DFT results

r2SCAN predicts that lithium calcium ruthenium oxide (LiCa₃RuO₆) (R3̄c) (at a temperature of 300 K) has a phonon frequency at 50% of cumulative κ_lat (grain size 100 nm) of 84 cm⁻¹ and a phonon frequency at 90% of cumulative κ_lat (grain size 100 nm) of 263 cm⁻¹.
r²SCAN+U predicts that AsMnO₆Sr₂ (I4/m) (at a temperature of 600 K) has a phonon frequency at 50% of cumulative κ_lat (grain size 100 nm) of 97 cm⁻¹ and a phonon frequency at 90% of cumulative κ_lat (grain size 100 nm) of 345 cm⁻¹.
r²SCAN+rVV10 predicts that CuPS4 (C2/c) (at 300 K) has a phonon frequency at 50% of cumulative κ_lat (grain size 100 nm) of 89 cm⁻¹ and a phonon frequency at 90% of cumulative κ_lat (grain size 100 nm) of 221 cm⁻¹.
r²SCAN+U predicts that zirconium tantalum vanadium oxide (ZrTaVO₆) (P4₂nm) (at a temperature of 300 K) has a phonon frequency at 50% of cumulative κ_lat (grain size 100 nm) of 86 cm⁻¹ and a phonon frequency at 90% of cumulative κ_lat (grain size 100 nm) of 254 cm⁻¹.
r2SCAN gives strontium gold oxide (Sr₅Au₂O₈) (I4/mmm) (at a temperature of 300 K) a phonon frequency at 50% of cumulative κ_lat (grain size 100 nm) of 69 cm⁻¹ and a phonon frequency at 90% of cumulative κ_lat (grain size 100 nm) of 289 cm⁻¹.
r2SCAN predicts that bismuth magnesium oxide (BiMgO₃) (R3) (at a temperature of 300 K) has a phonon frequency at 50% of cumulative κ_lat (grain size 100 nm) of 54 cm⁻¹ and a phonon frequency at 90% of cumulative κ_lat (grain size 100 nm) of 225 cm⁻¹.
r2SCAN predicts that GeNaNbO₅ (P2₁/c) (at a temperature of 300 K) has a phonon frequency at 50% of cumulative κ_lat (grain size 100 nm) of 63 cm⁻¹ and a phonon frequency at 90% of cumulative κ_lat (grain size 100 nm) of 330 cm⁻¹.
r2SCAN predicts that manganese rhodium titanium selenide (MnRhTiSe₄) (Cm) (at a temperature of 300 K) has a phonon frequency at 50% of cumulative κ_lat (grain size 100 nm) of 55 cm⁻¹ and a phonon frequency at 90% of cumulative κ_lat (grain size 100 nm) of 122 cm⁻¹.
r2SCAN gives magnesium tantalum oxide (Mg₃Ta₂O₈) (C2/c) (at a temperature of 600 K) a phonon frequency at 50% of cumulative κ_lat (grain size 100 nm) of 60 cm⁻¹ and a phonon frequency at 90% of cumulative κ_lat (grain size 100 nm) of 298 cm⁻¹.
r2SCAN gives Ga₄O₈Si (C2/m) (at a temperature of 600 K) a phonon frequency at 50% of cumulative κ_lat (grain size 100 nm) of 110 cm⁻¹ and a phonon frequency at 90% of cumulative κ_lat (grain size 100 nm) of 285 cm⁻¹.
r²SCAN+rVV10 predicts that ordered In₀.₂Al₀.₈Sb (Imm2) (at a temperature of 300 K) has a phonon frequency at 50% of cumulative κ_lat (grain size 100 nm) of 69 cm⁻¹ and a phonon frequency at 90% of cumulative κ_lat (grain size 100 nm) of 123 cm⁻¹.
r2SCAN predicts that BBrEu₂N₂ (R3̄m) (at a temperature of 300 K) has a phonon frequency at 50% of cumulative κ_lat (grain size 100 nm) of 62 cm⁻¹ and a phonon frequency at 90% of cumulative κ_lat (grain size 100 nm) of 95 cm⁻¹.